Computed values

G₀W₀@r2SCAN + r2SCAN relaxation energies run on wurtzite aluminium nitride, Pᵢ center (remark: a lower state may be missing; an unsure finite-size correction; the host's gap may be too narrow; not converged with the cell's size; not checked against measurements) finished: transition level (3+/+) above Ev = 2.35 eV
HSE06 run on freestanding 1T-PtS₂ monolayer with one S vacancy (remark: such values missed their lab check) finished: donor level (+/0) above Ev = 0.54 eV, donor level (+/0) below Ec = 2.15 eV, Fermi-level position of the +1/0 charge-state transition, with the vacuum level as zero = -6.48 eV, acceptor level (0/−) above Ev = 2.10 eV, acceptor level (0/−) below Ec = 0.59 eV, Fermi-level position of the 0/-1 charge-state transition, with the vacuum level as zero = -4.92 eV
r2SCAN with HSE06 band edges run on cubic perovskite strontium titanium trioxide, P_O center (remark: the host's gap is unsure; this method missed its lab check) finished: transition level (3+/−) above Ev = 2.65 eV, transition level (3+/−) below Ec = 0.68 eV
DD-r2SCAN run on diamond-cubic Ge [Fd-3m], N on Ge's site next to Si on Ge's site, net spin 1 μB at charge 0 and 0 μB at charge -1 finished: acceptor level (0/−) above Ev = 0.28 eV, acceptor level (0/−) below Ec = 0.43 eV
r2SCAN with HSE06 band edges run on MgO [Fm-3m], P on O's site (remark: an unsure finite-size correction; the host's gap may be too narrow; this method missed its lab check) finished: transition level (5+/3+) above Ev = 1.60 eV, transition level (5+/3+) below Ec = 4.94 eV, transition level (3+/+) above Ev = 1.91 eV, transition level (3+/+) below Ec = 4.63 eV
r2SCAN run on c-elemental silicon, Tcᵢ center, lowest formation energy configuration for each q finished: donor level (+/0) above Ev = 0.37 eV, pressure coefficient of the (+1/0) charge transition level with respect to the valence band edge = -7 meV/GPa, pressure coefficient of the energy separation from the (+1/0) level up to the CBM = -10 meV/GPa
G₀W₀@r2SCAN + r2SCAN relaxation energies run on monoclinic hafnium zirconate (HfZrO₄) [#4], As_O center, chemically ordered alloy, host site 2a with 2 Zr/1 Hf/1 O coordination, d_avg = 2.21 Å (remark: the host's gap may be too narrow; not converged with the cell's size; not checked against measurements) finished: transition level (3+/+) above Ev = 2.65 eV
DD-r2SCAN run on 4H-carborundum [#186], Ca_Si center, lowest formation energy configuration for each q (remark: not checked against measurements) finished: double acceptor level (−/2−) above Ev = 1.77 eV, pressure coefficient of the (-1/-2) charge transition level with respect to the valence band edge = 7 meV/GPa, pressure coefficient of the energy separation from the (-1/-2) level up to the CBM = -4 meV/GPa